Ge located at the Σ5 (001) twist grain boundary of bcc Mo, replacing molybdenum 1.2 Å from the grain-boundary plane, one solute atom for every 0.99 nm² by DFT (r2SCAN) (remark: this method missed its lab check) → segregation energy ΔE<sub>seg</sub> from a bulk Mo substitutional site (negative if bound) -0.47 eV